Calculated properties

| crystal | case | functional | remark | shortest distance from the molecule's H to the surface's Ru [Å] | maximum H–H bond elongation in the adsorbed molecule relative to the free molecule [%] | net QTAIM (Bader) charge of the adsorbed species [e] |
|---|---|---|---|---|---|---|
| β-Si3N4(0001) with 6.0 OH and 6.0 NH per nm², carrying the product of O-H* + RuCp2 → O-Ru(C5H5)* + CpH | H2 adsorbed, slab cell with a surface area of 1.50 nm² | r2SCAN+rVV10 | the slab has a lower form | 1.73 | 15 | -0.02 |
| clean Ru(0001) | H2 adsorbed on a full inhibitor layer of pivalic acid (bound by tBuCOOH → C5H9O2* + ½ H2; 3.8 per nm²), slab cell with a surface area of 1.57 nm² | r2SCAN+rVV10 | a bond of the adsorbed molecule is much longer than in the gas | 1.73 | 20 | -0.03 |
| AlN(0001), with NH2 on three in four of the top Al atoms and NH3 on the rest, carrying the product of Ru(chd)(CO)3 → Ru(chd)(CO)2* + CO | H2 adsorbed, slab cell with a surface area of 1.00 nm² | r2SCAN+rVV10 | the polar slab has an unscreened field | 1.83 | 9 | 0.00 |